rev-vdW-DF2 gives Al2Cu2SSe3 [C2] (remark: doubtful: it includes the strain energy of another functional's geometry) a mixing energy relative to CuAlSe2 and CuAlS2 in the I-42d structure of 4.336 meV/atom.